HSE run on Mo4Ir3Pt [No. 35] finished: average volume per atom = 15 A^3/atom